crystal & space group & theory & result \\
\hline
Sc$_2$O$_2$(SeO$_3$) & P2$_1$/c, No. 14 & DFT-r2SCAN & volume 13.4 Å³/atom \\
Tm3Pd3Ga8 & Immm & DFT-r2SCAN & volume 17.6 Å³/atom \\
NH4CsAg2Cd2I8 & P222 & r2SCAN+rVV10 & energy of formation -0.66 eV/atom \\
CuZnGaSi$_3$S$_3$ & C2/m, No. 12 & DFT-HSE06 & computed band gap 0.49 eV \\